ZrCuAl [P-62m] by OFR2 → volume 16.2 Å³/atom
iron antimonate [#109], +1.2% biaxial strain in the (001) plane by PBEsol → E_strain 2.769 meV/atom, average in-plane stress (σxx + σyy)/2 (tensile > 0) 3.296 GPa
Na2H4ScO4Cl [P4/nmm] by GW (G₀W₀@r2SCAN) → calculated band gap 7.19 eV
Al2Ga2STe5 [Cm] by HSE06 → calculated band gap 0.81 eV